At the r2SCAN-D4//ωB97X-D3(BJ) level, the gas-phase protolysis Ru(CH3)Cp(CO)2 + CH3OH → Ru(CH3O)Cp(CO)2 + CH4 (remark: the same calculation in ωB97M-V missed its lab check on activation energies) shows a singlet TS enthalpy at 298 K with respect to the isolated reactants (step 1 of 2) of 142.5 kJ mol⁻¹.

At the PW6B95-D3(BJ)//ωB97X-D3(BJ) level, the oxidative addition RhCl3(g) + GeH4(g) → RhH(GeH3)Cl3(g) (remark: the same calculation in ωB97M-V missed its lab check on activation energies; a ground state's spin is unsure; part of the path wasn't followed, so the barrier may be higher) shows a singlet TS enthalpy at 298 K with respect to the isolated reactants of -38.9 kJ mol⁻¹.

According to PW6B95-D3(BJ)//ωB97X-D3(BJ), the gas-phase ligand exchange WO2Cl2 + BBr3 → WO2BrCl + BBr2Cl (remark: not checked against measurements) has a singlet TS enthalpy at 298 K with respect to the isolated reactants (step 2 of 2) of 20.1 kJ mol⁻¹.

According to r2SCAN-D4//ωB97X-D3(BJ), the gas-phase reaction Ta(NH2)I4 + NH3 → Ta(NH2)2I3 + HI (remark: the same calculation in ωB97M-V missed its lab check on activation energies) has a singlet TS enthalpy at 298 K with respect to the isolated reactants (step 1 of 2) of -2.0 kJ mol⁻¹.